## B/Lu co-substituted wurtzite AlN with cation-site fractions of 16.7% B and 16.7% Lu, σ = 0, single SQS configuration, Al32B8Lu8N48
PBEsol results
remark: the same calculation in r2SCAN+rVV10 missed its lab check
square of the thickness-mode electromechanical coupling factor kt: 6.3 %

## amorphous SiO2 with one OH group to six Si (modelled as Si36O75H6), reaction Si-OH + HF → Si-F + H2O of one molecule with one Si-OH bond, at one 1.61 Å bond picked as typical, with the attacked Si bonded to 4 O, and the leaving O to 1 H and 1 Si at an angle of 119° to the bond, before the molecule comes
r2SCAN+rVV10 results
remark: the glass is a bond-switching model
net atomic charge on the attacked Si (Bader): 3.26 e
atoms-in-molecules (AIM) net charge of the leaving oxygen: -1.46 e

## gas-phase dissociative ionization e⁻ + Ge(OH)(dmamp) → Ge(dmamp) + OH⁺ + 2 e⁻, dmamp: 1-dimethylamino-2-methyl-2-propoxo
ωB97M-V//ωB97X-D3(BJ) results
remark: not checked against measurements
0 K thermochemical threshold energy: 17.45 eV

## Pd (palladium) in Fm-3m, cubic, indium as a solute on the (111) face, unreconstructed vicinal (332) surface, close-packed B-type steps (triangular microfacet), terrace width 12.7 Å, In adatom in an fcc hollow site on the terrace, one per 8.2 Å of step length
PBEsol results
vertical distance above the unrelaxed terrace plane: 2.14 Å
d_min(In-Pd): 2.66 Å